Computed values

tetragonal BaTa$_4$C$_6$ (P4/mmm), +1% uniaxial strain parallel to [110]; PBEsol; density of states within about 0.4 eV of the Fermi level: 0.549 states/eV per atom; energy relative to the unstrained cell: 0.409 meV/atom; uniaxial stress, positive in tension: 0.940 GPa
UVC2 (Pnma), +0.75% uniaxial strain along [001]; HSE06; density of states within about 0.4 eV of the Fermi level: 0.549 states/eV per atom
Sn3Si5C8 (P3m1); r2SCAN+rVV10; density of states within about 0.4 eV of the Fermi level: 0.171 states/eV per atom
rhombohedral Cu$_6$S$_5$Se (R3m); PBEsol; density of states within about 0.4 eV of the Fermi level: 0.752 states/eV per atom
rhombohedral Ti$_3$V$_3$MoFe (R-3); PBEsol; density of states within about 0.4 eV of the Fermi level: 1.248 states/eV per atom
orthorhombic Sc$_6$FeZn$_5$ (Immm); PBEsol; density of states within about 0.4 eV of the Fermi level: 0.704 states/eV per atom
tetragonal MgZrNi$_2$ (P4$_2$/mmc); PBEsol; density of states within about 0.4 eV of the Fermi level: 0.744 states/eV per atom
orthorhombic AuIn$_2$ (Pnma), -2% (001) biaxial strain; r2SCAN; density of states within about 0.4 eV of the Fermi level: 0.356 states/eV per atom; mean in-plane stress, positive in tension: -1.028 GPa
TiIr2 (Pnma); r2SCAN+D3(BJ)-ATM; density of states within about 0.4 eV of the Fermi level: 0.595 states/eV per atom; energy relative to the Cmmm structure: 47.78 meV/atom
orthorhombic NbW$_2$MoS$_8$ (Pmm2), shear strain of +3.6% between the [001] and [100] directions; GFN1-xTB (tight binding); density of states within about 0.4 eV of the Fermi level: 0.390 states/eV per atom; energy relative to the unstrained cell: 4.404 meV/atom; shear stress: 2.312 GPa
tetragonal Hf$_6$VCrMn$_8$ (I4/mmm); PBEsol (remark: doubtful); density of states within about 0.4 eV of the Fermi level: 1.015 states/eV per atom; spin polarisation near the Fermi level: -30.12 %; shear modulus (Hill average): 68.35 GPa; Young's modulus (Hill average): 180.9 GPa; elastic constant C11: 253.3 GPa; elastic constant C12: 143.5 GPa
orthorhombic La$_2$CuO$_4$ (Cmce), (001)-plane biaxial strain: +3%, cell clamped out of plane; PBEsol; density of states within about 0.4 eV of the Fermi level: 0.156 states/eV per atom; energy relative to the unstrained cell: 22.37 meV/atom; mean in-plane stress, positive in tension: 8.590 GPa